DFT results

With DFT-HSE06, we obtain for Al on Y's site next to a vacancy of O in cubic Y2O3 in Ia-3 (charge +1, spin 1/2, on the Y site with 6 O at a mean 2.28 Å, about C1 symmetry, nucleus: O with 1 Al at 1.87 Å and 3 Y at 2.37 to 2.53 Å, 2.37 Å from the atom with the most spin) a net p spin on the atom (in its PAW sphere) of 0.009 electrons.
With HISS, we obtain for a V_N–2F complex near the interface of SiO$_{2}$ on the polar GaN faces (interface 1 (SiO$_{2}$ on Ga-polar GaN(0001)), 1.3 Å into the GaN) (remark: one site in one model; the defect moves or rebonds away from this site; includes a wider rearrangement of the stack; a lower state of another sort isn't counted; its rebonding leaves an atom further out short of a bond; not checked against measurements) a binding energy (positive if bound) relative to 2 free F atoms (Fermi level at the VBM of GaN) of 4.69 eV and a binding energy (positive if bound) relative to 2 free F atoms (Fermi level at mid-gap of GaN) of 8.75 eV.
With DFT-r2SCAN, we obtain for tetragonal TiO$_{2}$ in I4$_{1}$/amd, #141 (anatase structure, uniaxial tension along [001], all other stress components relaxed) a transverse strain (perpendicular to the load and to [100], at 1% tensile strain) of -0.3 %, a transverse strain (perpendicular to the load and to [100], at 2.5% tensile strain) of -0.7 %, a transverse strain (perpendicular to the load and to [100], at 5% tensile strain) of -1.5 %, a transverse strain (perpendicular to the load and to [100], at 7.5% tensile strain) of -2.3 %, a transverse strain (perpendicular to the load and to [100], at 10% tensile strain) of -3.0 % and a transverse strain (perpendicular to the load and to [100], at 12.5% tensile strain) of -3.7 %.
With rev-vdW-DF2, we obtain for AlCl3* → AlCl2* + Cl* over the clean Al-terminated D023-ZrAl3(110) surface a Al-Cl distance in the transition state (breaking bond) of 2.97 Å, a magnitude of the transition state's imaginary frequency (rigid slab) of 81 cm-1, a net Bader charge on the adsorbate in the transition state of -1.44 e and a zero-point correction to the forward barrier of -0.01 eV.
Calculations on the reaction AlH(CH3)2Cl* → AlH(CH3)2* + Cl* on Al-terminated Ni2Al3(10-11) with RPBE//rev-vdW-DF2 (remark: this method puts whole depositions too far uphill) yield a reaction energy (each species adsorbed separately) of -0.24 eV.
With DFT-r2SCAN, we obtain for an O atom (bonded to 3 Ga; 3.46 Å from the defect) at interstitial H (charge -1; as a hydroxyl; nearest metals Ga at 2.2 Å, Ga at 2.3 Å, Ga at 2.3 Å, Ga at 2.6 Å and Ga at 2.7 Å) in amorphous In-Ga mixed oxide with a molar In-to-Ga ratio of 1:5 (remark: such values missed their lab check; a learned potential made the glass; metals trap two of the electrons, and in HSE06 such forms are almost never as stable as charge +1; includes a lasting rearrangement of the glass) a quadrupole coupling C_Q of ¹⁷O of 4.67 MHz and a field-gradient asymmetry η of 0.77.
With HSE06-D3(BJ)//r2SCAN+rVV10, we obtain for a neutral S atom on Si's site in Si(110)-Cl surface (A = 1.25 nm² per surface cell) (remark: r2SCAN+rVV10 missed its lab check; includes a rearrangement of the surface; includes the strain of a crowded layer; other bonds change too; the dopant has lost some of that site's bonds) a segregation energy from the sixth atomic layer to the top atomic layer (negative if favourable) of -0.49 eV.
With r2SCAN ΔSCF on r2SCAN+rVV10 geometries, we obtain for a C atom (bonded to 3 H and S) of intact adsorbed MeSH on clean (-111)-oriented monoclinic HfO$_{2}$ surface (surface concentration Γ = 0.76 nm⁻²) (remark: its lab check passed, but had no case like this; at best metastable, as a reacted form is lower) a core-level C 1s binding energy (from the vacuum level of the adsorbate-free surface, calibrated to one measured line) of 290.96 eV.
Calculations on the gas-phase formation of WClI$_{4}$ and HCl from WCl$_{2}$I$_{3}$ and HI by protonolysis with transition-state theory with Eckart tunneling on ωB97M-V//ωB97X-D3(BJ) (remark: this method missed its lab check on rates; strong spin-orbit coupling is left out) yield a log10 of the rate constant in cm³ molecule⁻¹ s⁻¹ (100 °C, high-pressure limit) of -19.1, a log10 of the rate constant in cm³ molecule⁻¹ s⁻¹ (200 °C, high-pressure limit) of -18.1, a log10 of the rate constant in cm³ molecule⁻¹ s⁻¹ (300 °C, high-pressure limit) of -17.3 and a log10 of the rate constant in cm³ molecule⁻¹ s⁻¹ (400 °C, high-pressure limit) of -16.8.
Calculations on the zinc–hydrogen complex (Zn$_\text{Al}$–H$_\text{i}$) in 2H-AlN (charge +1, spin 1/2, about Cs symmetry, nucleus: N with 3 Al at 1.90 to 1.94 Å and 1 Zn at 2.04 Å, with the most spin) with DFT-HSE06 yield a principal ¹⁴N hyperfine value (smallest in size) of -10.9 MHz, a principal ¹⁴N hyperfine value (middle in size) of -11.1 MHz, a principal ¹⁴N hyperfine value (largest in size) of 60.8 MHz and a core-polarization part of the isotropic ¹⁴N hyperfine coupling of -24.0 MHz.
Calculations on the etch step CF3(g) → CF3 (on the site's neighbour Si), with none of the surface's bonds parted (the first reaction of CF3• near the Si-Si back bond of (*Si)2(*SiF)SiF) on Si(100)-(2×1), with one F on each dimer atom (1.18 nm² cell) with r2SCAN+rVV10 yield a Si-C distance at the transition state (a bond that the reaction forms) of 2.69 Å.
With DFT-HSE06, we obtain for substitutional rhodium on the magnesium site in B1 MgO (charge -1, spin 1, about Oh symmetry, nucleus: Mg with 6 O at 1.97 to 2.12 Å, 4.25 Å from the atom with the most spin, mean of 6 alike) (remark: the isotropic part lacks core polarization) an isotropic ²⁵Mg hyperfine coupling a of -2.07 MHz and an axial ²⁵Mg hyperfine coupling b (A∥ = a + 2b) of -0.19 MHz.
With rev-vdW-DF2, we obtain for adsorbed CH$_{2}$OH on Mo(321) with preadsorbed (CH$_{3}$)$_{3}$CN at 3.0 per nm² (in-plane cell area 1.67 nm²) (remark: the layer has a lower arrangement that the search missed; the search may have missed a lower arrangement of the layer) a net Bader charge on the adsorbate of -0.49 e, a work function change on adsorption of -0.07 eV and a highest harmonic wavenumber of the adsorbate of 3050 cm-1.
Calculations on the ligand transfer F* + TaCl5 → Cl* + TaFCl4, which hands Cl to a top Zn atom (originally bonded to 4 F and 1 O) on (10-10) surface of fluorinated wurtzite-type ZnO, 11.9 F atoms/nm² (surface area of 1.34 nm² per cell) with RPBE//r2SCAN+rVV10 (remark: not checked against measurements; the surface is metastable, as it has a lower form) yield an energy of the most strongly bound state found (relative to the separated reactants) of -0.69 eV and a reaction energy (from the most strongly bound state found to the separated products) of -0.03 eV.
Calculations on the reaction Rh(EtCp)* + O* → Rh(cyclo[C(CHCH3)CHCHCHCH])* + OH* on Rh(100) with harmonic transition-state theory on optB88-vdW//rev-vdW-DF2 (remark: the same calculation in rev-vdW-DF2 missed its lab check on barriers; the barrier may be too low, as DFT didn't follow the whole path) yield a log10 of the forward rate constant in s⁻¹ (200 °C, per site at unit coverages) of 3.8, a log10 of the forward rate constant in s⁻¹ (300 °C, per site at unit coverages) of 5.4 and a log10 of the forward rate constant in s⁻¹ (400 °C, per site at unit coverages) of 6.5.
Calculations on interstitial cobalt in zinc blende GaAs in F-43m, #216 (charge +1, spin 1, about Td symmetry, nucleus: Ga with 4 As at 2.45 to 2.46 Å, 8.39 Å from the atom with the most spin, mean of 24 alike) with PBEsol on HSE06 geometries (remark: the isotropic part lacks core polarization) yield an isotropic ⁶⁹Ga hyperfine coupling a of 1.58 MHz and an axial ⁶⁹Ga hyperfine coupling b (A∥ = a + 2b) of 0.16 MHz.
With DFT-r2SCAN, we obtain for an O atom (bonded to 3 Ga and 1 Zn; 3.58 Å from the defect) at interstitial H (charge +1; as a hydroxyl; nearest metals Zn at 2.5 Å, Ga at 2.5 Å, Ga at 2.6 Å, Zn at 2.6 Å and Ga at 2.7 Å) in amorphous In-Ga-Zn oxide (In:Ga:Zn = 1:4:1) (remark: not checked against measurements; a learned potential made the glass; without the cell's charged background, about 0.2 eV higher per unit of positive charge; with the core hole its sign may differ) an initial-state O 1s binding-energy shift (relative to its element's mean in the defect-free film) of 0.47 eV and an initial-state O 1s binding-energy shift (relative to the same atom without the defect) of 0.16 eV.
With rev-vdW-DF2, we obtain for cleavage of MoO$_{2}$Br$_{2}$* into MoOBr$_{2}$* + O* on a tetragonal MoSi$_{2}$(112) slab terminated by Si and pre-covered by 6.5 CH$_{3}$ per nm² (in-plane cell area 1.24 nm²) (remark: this method missed its lab check on clean surfaces' barriers; the surface itself rearranges; the layer rearranges into a higher form than its reference, and a lower one may exist; it may split as it lands; the layer has a lower arrangement that the search missed; the saddle has no imaginary mode on a rigid slab; may include a further rebuilding of the surface) an activation barrier from the adsorbed reactant of 0.36 eV.
With r2SCAN ΔSCF on r2SCAN+rVV10 geometries, we obtain for a surface C atom (bonded to H and 3 Si; level with the adsorbate-free surface's top heavy atom) beside reacted HF (split into F (on Si) and H (on C)) on adsorbate-free 4H-SiC(11-20) surface (surface concentration Γ = 0.93 nm⁻²) (remark: other products may be lower) a core-level C 1s binding energy (from the vacuum level of the adsorbate-free surface, calibrated to one measured line) of 288.59 eV, a core-level C 1s binding-energy shift (relative to the substrate's own line) of 0.78 eV, an initial-state part of the C 1s shift (relative to the substrate's own line) of 0.36 eV and a final-state (screening) part of the C 1s shift (relative to the substrate's own line) of 0.42 eV.
With DFT-HSE06, we obtain for the fluorine–fluorine complex (F$_\text{O}$–F$_\text{O}$) in hexagonal GeO$_{2}$ (charge -1, spin 1/2, about C1 symmetry, nucleus: F with 1 Ge at 1.83 Å, part of the defect, 1.83 Å from the atom with the most spin) (remark: this charge is never the stable one) a net spin on the atom (in its Voronoi cell) of 0.012 electrons and a net p spin on the atom (in its PAW sphere) of 0.004 electrons.
Calculations on an unsupported (101) nanosheet comprising 8 cationic layers of orthorhombic Pca21-ZrO$_{2}$ (polar axis: c, surface substitution: one O by 2 F, substitutions per face: 3, cell area: 37 Å²) with r2SCAN+rVV10 (remark: not checked against measurements; it may have no barrier to the lower form; only metastable) yield a polar displacement in the film's middle as a share of the bulk's (along the bulk's direction) of 61 % and a polar displacement of the cations relative to the anions in the film's middle (toward the positive face) of 0.097 Å.
Calculations on outward hopping of N atoms at the Ti$_{5}$Si$_{3}$(0001) surface with Si/Ti termination (least strongly bound atom of the N adlayer (10.4 nm⁻², 5 per cell), from its lowest-energy site within 2.15 Å below the surface to its lowest-energy adsorption site, other adatoms remaining on the surface) with BEEF-vdW on rescaled rev-vdW-DF2 geometries (remark: not checked against measurements; metastable, as a structure with one of the layer's atoms under the surface lies lower; the highest saddle may be that of a move along the surface) yield an overall barrier (without zero-point energy) of 3.22 eV.
With all-electron r2SCAN ΔSCF on r2SCAN+rVV10 geometries, we obtain for a C atom (bonded to H, O and C) of gaseous butanal (free molecule) a core-level C 1s binding-energy shift (relative to C bonded to 4 H in gaseous CH4) of 2.79 eV.
Calculations on a Si dangling bond (backed by two Si and one O) with B in place of the Si near the interface of HfSiO4 on Si(001) (0.7 Å into the Si from interface 1, the upper (001) face of Si against HfSiO4) with DFT-HSE06 (remark: one site in one model) yield a net spin moment (charge state +2) of 0.00 μB, a length of the B atom's shortest bond, to O (charge state +2) of 1.342 Å and an intrinsic atomic orbital (IAO) charge of the B atom (charge state +2) of 0.33 e.
Calculations on substitutional iridium on the aluminum site in corundum (Al$_{2}$O$_{3}$) (charge -2, spin 1, about C3 symmetry, nucleus: Al with 6 O at 1.81 to 2.08 Å, 2.76 Å from the atom with the most spin, mean of 3 alike) with DFT-HSE06 (remark: this charge is never the stable one) yield a quadrupole coupling eQVzz/h of ²⁷Al of -3.06 MHz, a field-gradient asymmetry η of 0.29, a net spin on the atom (in its Voronoi cell) of 0.001 electrons, a net s spin on the atom (in its PAW sphere) of -0.001 electrons and a net p spin on the atom (in its PAW sphere) of -0.001 electrons.
Calculations on HCOO on the (0001) face of ruthenium precovered by N,N′-dimethylacetamidinate at 3.1 per nm² (1.59 nm² cell, Me-amd: N,N'-dimethylacetamidinate) with RPBE//rev-vdW-DF2 (remark: the same calculation in rev-vdW-DF2 missed its lab check on clean surfaces; the clean surface's cell may differ in width) yield a change in adsorption energy from the clean surface (positive if weaker) of 1.26 eV.
Calculations on the NiSi(010) slab with one Ga atom substituted at the Ni site 5.0 Å below its Ni/Si-terminated surface (indices refer to a cell with b < a < c) with r2SCAN+rVV10 on rescaled rev-vdW-DF2 geometries (remark: the same calculation in rev-vdW-DF2 missed its lab check on pure metals) yield a substitution energy (Ga taken from gaseous GaH3 minus 3/2 H2, Ni returned to ferromagnetic solid Ni) of 0.98 eV.
Calculations on the gas-phase silylation NbH3Cp2 + SiH4 → NbH2(SiH3)Cp2 + H2 with ωB97M-V//ωB97X-D3(BJ) (remark: not checked against measurements; a lower saddle may exist) yield an activation enthalpy at 298 K (from separated reactants, singlet path) of 212.0 kJ/mol.
With DD-r2SCAN, we obtain for substitutional iron on the lanthanum site in hexagonal La$_{2}$O$_{3}$ in P-3m1, #164 (total magnetization (μB): 5 for q = 0, 4 for q = -1) a transition level above valence band (0/-1) of 3.71 eV and a transition level below conduction band (0/-1) of 2.32 eV.
With HSE06 (relaxed in HSE06), we obtain for one N atom replacing one O atom in amorphous Ga-Zn oxide (Ga:Zn atomic ratio 2:1) (O site, originally CN = 3 with r(O–Ga) = 1.80, 1.84 Å and r(O–Zn) = 2.13 Å, E$_{C}$ − E$_{F}$ = 0, w.r.t. ½N$_{2}$ and ½O$_{2}$) (remark: a learned potential made the glass; not checked against measurements, and a related check on crystals missed; one site in one model; includes a lasting rearrangement of the glass) a formation energy (charge 0) of 4.36 eV.
With DFT-r2SCAN, we obtain for cubic RuSi in Pm-3m, #221 (uniaxial tension along [100] superimposed on a constant hydrostatic tensile stress of 2 GPa, other stress components relaxed, stress and strain relative to the hydrostatic state) a distance between the Ru-Ru neighbours that the load stretches most (at 0% tensile strain) of 2.920 Å, a distance between the Ru-Ru neighbours that the load stretches most (at 1% tensile strain) of 2.950 Å, a distance between the Ru-Ru neighbours that the load stretches most (at 2.5% tensile strain) of 2.993 Å, a distance between the Ru-Ru neighbours that the load stretches most (at 5% tensile strain) of 3.066 Å and a distance between the Ru-Ru neighbours that the load stretches most (at 7.5% tensile strain) of 3.139 Å.
Calculations on an O atom (neighbours Ga at 1.82 Å (which has 4 O), Zn at 1.92 Å (4 O), In at 2.06 Å (5 O)) in amorphous phase of In-Ga-Zn-O with 2:1:1 cation stoichiometry (quenched, defect-free, sample ID 7, 1 eV broadening applied, energy calibrant: measured ZnO peak) with r2SCAN with a full core hole (remark: not checked against measurements; a learned potential made the glass) yield a peak cross-section of the O K-edge absorption (1st of 4 peaks) of 1.27 Mb, a peak cross-section of the O K-edge absorption (2nd of 4 peaks) of 1.03 Mb, a peak cross-section of the O K-edge absorption (3rd of 4 peaks) of 0.57 Mb and a peak cross-section of the O K-edge absorption (4th of 4 peaks) of 0.38 Mb.